Computed values

PBEsol run on Nb3ZnIn2 (P4/mmm, #123) finished: lowest Γ-point phonon frequency excluding acoustic modes (imaginary reported as negative) = 75.41 cm⁻¹
r2SCAN run on Ti2FePd9 (P4/mmm) finished: lowest Γ-point phonon frequency excluding acoustic modes (imaginary reported as negative) = 80.27 cm⁻¹
MACE-MPA-0 (machine-learned potential) run on Ir3RhPt2 (P3m1) finished: lowest Γ-point phonon frequency excluding acoustic modes (imaginary reported as negative) = 18.52 cm⁻¹
PBEsol run on RhSi2 (Fm-3m) finished: lowest Γ-point phonon frequency excluding acoustic modes (imaginary reported as negative) = 277.3 cm⁻¹
PET-MAD-S 1.6 (machine-learned potential) run on In3Te2 (R-3m) finished: lowest Γ-point phonon frequency excluding acoustic modes (imaginary reported as negative) = 52.54 cm⁻¹
PBEsol run on cesium hydride (Pm-3m, #221), +3% biaxial strain parallel to (111), zero out-of-plane strain finished: lowest Γ-point phonon frequency excluding acoustic modes (imaginary reported as negative) = 282.3 cm⁻¹, ⟨ε∞⟩ = 3.800, directionally averaged long-wavelength refractive index = 1.950, ne − no = -0.003; vs observed: unstrained CsH (Fm-3m): refractive index 1.28 (at 589 nm)
r2SCAN+D3(BJ) run on C5H5Br5 (P21/c), at 4 GPa finished: lowest Γ-point phonon frequency excluding acoustic modes (imaginary reported as negative) = 41.46 cm⁻¹
PET-MAD-S 1.6 (machine-learned potential) run on PbGe10C3 (Imm2) finished: lowest Γ-point phonon frequency excluding acoustic modes (imaginary reported as negative) = -548.0 cm⁻¹
SevenNet-0 (machine-learned potential) run on Cu7Sb (Fm-3m, #225) finished: lowest Γ-point phonon frequency excluding acoustic modes (imaginary reported as negative) = 57.55 cm⁻¹
PET-OMat-S (machine-learned potential) run on PdAgF4 (C2/m, #12) finished: lowest Γ-point phonon frequency excluding acoustic modes (imaginary reported as negative) = 70.11 cm⁻¹
MACE-MPA-0 (machine-learned potential) run on K2AgAuSe2 (P-6m2, #187) finished: lowest Γ-point phonon frequency excluding acoustic modes (imaginary reported as negative) = 30.86 cm⁻¹
PET-OMat-S (machine-learned potential) run on Pd5Mg (C2/m, #12) finished: lowest Γ-point phonon frequency excluding acoustic modes (imaginary reported as negative) = 91.95 cm⁻¹